Q: What does hybrid DFT (HSE06) give for TaCs2Cl6 (space group Fm-3m)?
A: The size of the largest magnetic moment inside any tantalum atomic sphere is 0.56 μB.

Task: estimate the hybrid DFT (HSE06) result for FeLuNaO3 (space group Cmcm).
Answer: size of the largest magnetic moment inside any iron atomic sphere 3.08 μB

Experimentally, FeLaSrO4 (K2NiF4 type, I4/mmm) has an ordered moment of 4.96 μB (single crystal, for Fe).
Q: What does hybrid DFT (HSE06) give for FeLaSrO4 (space group I4mm)?
A: The size of the largest magnetic moment inside any iron atomic sphere is 3.92 μB and the size of the largest magnetic moment inside any oxygen atomic sphere is 0.10 μB.

Task: estimate the hybrid DFT (HSE06) result for Cr2Sr2O7 (space group C2/m).
Answer: size of the largest magnetic moment inside any chromium atomic sphere 0.77 μB

Q: What does hybrid DFT (HSE06) give for W2AgCaO8 (space group P-1)?
A: The size of the largest magnetic moment inside any silver atomic sphere is 0.49 μB.

Task: estimate the hybrid DFT (HSE06) result for Sn2Ti3Mn3O16 (space group Cm).
Answer: size of the largest magnetic moment inside any manganese atomic sphere 2.66 μB

Task: estimate the hybrid DFT (HSE06) result for V4CrMnO12 (space group P1).
Answer: size of the largest magnetic moment inside any manganese atomic sphere 4.06 μB, size of the largest magnetic moment inside any chromium atomic sphere 2.45 μB and size of the largest magnetic moment inside any vanadium atomic sphere 0.72 μB

Q: What does hybrid DFT (HSE06) give for VSc2O5 (space group C2)?
A: The size of the largest magnetic moment inside any vanadium atomic sphere is 1.49 μB.